reaction Ru(C6H6)(chd)(g) → Ru(s) + 2 C6H6(g) + H2(g), chd: 1,3-cyclohexadiene by CCSD(T) with measured sublimation enthalpies => reaction enthalpy at 298 K -0.82 eV
fluorine incorporated in place of oxygen in an amorphous In-Ga-O network (In-to-Ga ratio of 1 to 5), O site, d(O–Ga) = 1.83, 1.85 Å and d(O–In) = 2.13 Å in the pristine structure, EF = E_CBM, chemical potentials from ½F2 and ½O2 by HISS (remark: a learned potential made the glass; not checked against measurements; one site in one model; the ion has left its site, so it's more like an interstitial near a neutral vacancy) => formation energy (charge -1) 0.65 eV